DFT results

crystal  symmetry  system  theory  remark  result
CrTa4W  P4/mmm  neutral V(Ta) center (next to 1 Cr, 9 Ta and 4 W), 24-atom cell  r²SCAN  -  density of electronic states g(E) within roughly 0.4 eV on either side of the Fermi level 0.956 states/eV per atom; spin polarization near the Fermi level -12.99 %; net spin magnetic moment per cell 2.866 μB; largest atomic spin magnetic moment 1.879 μB
ZrCo3B2  R-3m  Y substituting for Zr (site 1 of 2), 1 in 6  HSE  doubtful: it includes the strain energy of another functional's geometry  ΔE_sub 0.9 eV